Simulation summary

According to HISS, a pair made of carbon substituting for silicon and boron substituting for silicon (C_Si–B_Si) in β-silicon nitride (overall spin moment 0 μB when the defect charge is -1, 1 μB when it is -2) (remark: the pair isn't bound at some charges; this method missed its lab check) has a transition level above valence band (-1/-2) of 4.81 eV and a transition level below conduction band (-1/-2) of 1.81 eV.
According to HSE06, As_W defect in a free-standing 2H-WS2 monolayer (remark: such values missed their lab check) has a transition level above valence band (+1/0) of 0.17 eV, a transition level below conduction band (+1/0) of 2.20 eV, a transition level relative to the vacuum level (+1/0) of -5.95 eV, a transition level above valence band (0/-1) of 1.24 eV, a transition level below conduction band (0/-1) of 1.12 eV and a transition level relative to the vacuum level (0/-1) of -4.88 eV.
According to HSEsol, osmium substituting for zinc (Os_Zn) in wurtzite zinc oxide in P63mc, hexagonal (lowest-energy structure taken separately for each charge) (remark: not checked against measurements) has a transition level above valence band (+3/+2) of 0.85 eV, a pressure coefficient of the transition level's height above the valence band (+3/+2) of -37 meV/GPa and a pressure coefficient of the transition level's depth below the conduction band (+3/+2) of 52 meV/GPa.
According to rev-vdW-DF2, Pb_Mo defect in a free-standing 2H-MoS2 monolayer (remark: the same atoms are lower as another defect; such values missed their lab check) has a transition level above valence band (+1/0) of 0.08 eV, a transition level below conduction band (+1/0) of 1.65 eV, a transition level relative to the vacuum level (+1/0) of -6.08 eV, a transition level above valence band (0/-1) of 0.94 eV, a transition level below conduction band (0/-1) of 0.79 eV and a transition level relative to the vacuum level (0/-1) of -5.22 eV.
According to r2SCAN, a pair made of zinc substituting for gallium and zinc substituting for gallium (Zn_Ga–Zn_Ga) in wurtzite gallium nitride (lowest-energy structure taken separately for each charge) (remark: the pair may not be bound; its two charges lie on unlike sites or axes; not checked against measurements) has a transition level above valence band (-1/-2) of 0.91 eV, a pressure coefficient of the transition level's height above the valence band (-1/-2) of 8 meV/GPa and a pressure coefficient of the transition level's depth below the conduction band (-1/-2) of 28 meV/GPa.
According to r²SCAN+rVV10 on r²SCAN geometries, an extra Co atom in amorphous GeO2 (mean over cells' lowest sites) (remark: not checked against measurements; a learned potential made the glass; inside a band) has a transition level above valence band (+3/+2) of -0.35 eV.
According to r2SCAN, a pair made of niobium substituting for hafnium and fluorine substituting for oxygen (Nb_Hf–F_O) in m-hafnia (lowest-energy structure taken separately for each charge) (remark: the pair may not be bound; its two charges lie on unlike sites or axes; not checked against measurements) has a transition level above valence band (+2/+1) of 2.80 eV, a pressure coefficient of the transition level's height above the valence band (+2/+1) of 13 meV/GPa and a pressure coefficient of the transition level's depth below the conduction band (+2/+1) of -8 meV/GPa.
According to dielectric-dependent range-separated hybrid r²SCAN, Ti_Mo with an adjacent Te vacancy in freestanding single-layer 2H-MoTe2 (remark: such values missed their lab check) has a transition level above valence band (0/-1) of 1.04 eV, a transition level below conduction band (0/-1) of 0.87 eV, a transition level above valence band (-1/-2) of 1.35 eV and a transition level below conduction band (-1/-2) of 0.56 eV.
At the r²SCAN+rVV10 level, Pt adatom on freestanding monolayer 1T-HfSe2 (remark: such values missed their lab check) shows a transition level above valence band (0/-1) of 1.00 eV, a transition level below conduction band (0/-1) of -0.05 eV and a transition level relative to the vacuum level (0/-1) of -4.90 eV.
At the HISS level, Ga on Zr's site in monoclinic ZrO2 in P21/c (net spin 2 μB at charge +1 and 1 μB at charge 0, in a metastable form at charge 0) (remark: the same atoms are lower as another defect; the host itself traps this carrier about as well; this method missed its lab check) shows a transition level above valence band (+1/0) of 1.17 eV and a transition level below conduction band (+1/0) of 4.96 eV.
According to r²SCAN with HSE06 band edges, interstitial Cr in Al7BN8 in Cm (an ordered alloy) (remark: a lower state may be missing; less sure for a partly filled d or f shell; an unsure finite-size correction; the host's gap may be too narrow) has a transition level above valence band (+3/+1) of 2.18 eV and a transition level below conduction band (+3/+1) of 2.90 eV.
According to DD-r²SCAN, antimony substituting for silicon (Sb_Si) in disilicon dinitride oxide in Cmc21, orthorhombic (overall spin moment 0 μB when the defect charge is -1, 1 μB when it is -2) (remark: one charge is never the lowest (negative U); the same atoms are lower as another defect) has a transition level above valence band (-1/-2) of 6.80 eV and a transition level below conduction band (-1/-2) of 1.25 eV.
At the HISS level, zinc substituting for silicon (Zn_Si) in 4H-silicon carbide (hexagonal (h) Si lattice site, total magnetic moment 2 μB in charge state 0 and 1 μB in charge state -1, metastable form for charges 0 and -1) (remark: the spin is unsure; this method missed its lab check) shows a transition level above valence band (0/-1) of 0.92 eV and a transition level below conduction band (0/-1) of 2.76 eV.
At the G₀W₀@r²SCAN + r²SCAN relaxation energies level, Ba on Ga's site in Ga3AlP4 in P-43m (an ordered alloy) (remark: not converged with the cell's size; not checked against measurements) shows a transition level above valence band (+1/0) of 0.43 eV and a transition level above valence band (0/-1) of 1.12 eV.
According to r²SCAN with HSE06 band edges, Rh on Al's site in rhombohedral LaAlO3 in R-3c (remark: less sure for a partly filled d or f shell; r2SCAN misplaces the host's 4f levels; the host's gap may be too narrow) has a transition level above valence band (+2/+1) of 1.13 eV, a transition level below conduction band (+2/+1) of 4.19 eV, a transition level above valence band (+1/0) of 1.70 eV, a transition level below conduction band (+1/0) of 3.62 eV, a transition level above valence band (0/-1) of 4.62 eV and a transition level below conduction band (0/-1) of 0.70 eV.
At the r²SCAN with HSE06 band edges + a hydrogenic model with r²SCAN's band mass level, Re on Cd's site in zinc-blende CdS in F-43m (remark: spin-orbit coupling matters here, and is left out; less sure for a partly filled d or f shell) shows a transition level above valence band (+1/0) of 2.08 eV and a transition level below conduction band (+1/0) of 0.03 eV.